DFT results

Calculations on a LaPdCuSn2(100) slab in P2_1/m (9.1 Å thick layer) with DFT-HSE06 (remark: doubtful: it includes the strain energy of another functional's geometry) yield a surface energy γ of 1.06 J/m^2.

With HISS, we obtain for a GaAl3As3Sb(11-20) slab in P3m1 (10.2 Å thick layer) an IP of 5.65 eV.